DFT results

| compound | space group | functional | resistivity × MFP, worst axis [×10⁻¹⁶ Ω m²] |
|---|---|---|---|
| Al5Ir4Ta | No. 123 | DFT-r2SCAN | 26.5 |
| Zn2Zr | No. 191 | DFT-r2SCAN | 12.2 |
| ZnRh2Fe | No. 123 | DFT-r2SCAN | 18.8 |
| BiLa6P2Te3 | No. 12 | r²SCAN+rVV10 | 58.4 |